The (210) surface of MgFe2O4 (Fd-3m) was studied in r²SCAN+U, where its γ_surf equals 1.53 J m-2.